Computed values

1. MgO (P4_2/mnm): GGA-PBEsol elastic stiffness constant C33 208.2 GPa, elastic stiffness constant C44 44.57 GPa, VRH Poisson's ratio 0.353; vs experiment: MgO (cubic, Fm-3m): Poisson's ratio 0.175 (293 K, polycrystal average from single-crystal data)